DFT results

Crystal, Theory, W_sep [J m⁻²], Shortest interatomic distance across the interface [angstrom], Interfacial dipole [eV]
chalcopyrite AgGaTe₂ (101)/tetragonal SnO₂ (110), r2SCAN+rVV10, 1.01, 1.89, -0.727